Computed values

According to r2SCAN+rVV10, the reaction O-SiH3* + AcOH → O-SiH2(OAc)* + H2 (co-reactant's ligand exchange; following O-H* + SiH3(NiPr2) → O-SiH3* + HNiPr2; the grafted Si is bonded to one O of the surface) on α-cristobalite SiO2(101) with 4.9 single silanols per nm² (1.63 nm² cell) has a H-H distance at the transition state (a bond that the reaction forms) of 1.14 Å, a Si-O distance at the transition state (a bond that the reaction forms) of 1.89 Å, a O-H distance at the transition state (a bond that the reaction breaks) of 1.09 Å, a Si-H distance at the transition state (a bond that the reaction breaks) of 1.61 Å and a lower bound on the transition state's imaginary frequency of 266 cm-1. According to r2SCAN+rVV10, the reaction NH3(g) + H* → NH2* + H2(g) (exchange with a surface group; the molecule's H atom bonds to the surface group's H atom, and the rest of the molecule stays on the surface) at a surface In atom on H-covered InN(0001) (H on three top atoms in four, 1.30 nm² cell) (remark: the saddle covers only a later part of the step; the saddle may be that of another motion) has a H-H distance at the transition state (a bond that the reaction forms) of 0.77 Å, a N-H distance at the transition state (a bond that the reaction breaks) of 2.27 Å, a In-H distance at the transition state (a bond that the reaction breaks) of 4.28 Å and a lower bound on the transition state's imaginary frequency of 78 cm-1. According to r2SCAN+rVV10, the reaction H2 → H* + H* (dissociative adsorption) on bare cubic TaN(100), distorted (in-plane supercell area 1.54 nm²) (remark: its electronic state is in doubt; other bonds change too; the ideal slab's distortion is peculiar to this cell) has a H-H distance at the transition state (a bond that the reaction breaks) of 1.09 Å and a lower bound on the transition state's imaginary frequency of 819 cm-1.